formula & symmetry & system & theory & remark & ionization potential [eV] & measured \\
\hline
Ga$_2$AlP$_2$Sb & P3m1, no. 156 & (11$\bar{2}$0) surface plane, 8.1 Å film & DFT-PBE & - & 5.04 & - \\
monoclinic GaTe & C2/m & sheet, 1 layer & HSE06@PBE & - & 5.26 & GaTe (C2/m): ionisation energy 4.95 eV \\
SrHfCO & R3m, no. 160 & (11$\bar{2}$0) surface plane, 6.9 Å film & DFT-PBE & - & 2.86 & - \\
ilmenite-type ZnTiO$_3$ & - & (0001) surface plane, 18.4 Å film & HSEsol & - & 7.43 & - \\
Na$_3$ScCl$_6$ & P2$_1$/c, no. 14 & (010) surface plane, 10.8 Å film & DFT-PBE & - & 7.06 & - \\
Tl$_2$SnCl$_6$ & Fm$\bar{3}$m, no. 225 & (111) surface plane, 11.9 Å film & HSE06@PBE & - & 8.26 & - \\
AlIn$_7$Ga$_4$Te$_2$Se$_{10}$ & - & freestanding sheet & hybrid DFT (HSE06) & doubtful & 6.24 & - \\
AgO$_4$I & I$\bar{4}$2m, no. 121 & (100) surface plane, 7.8 Å film & DFT (r2SCAN) & - & 6.73 & - \\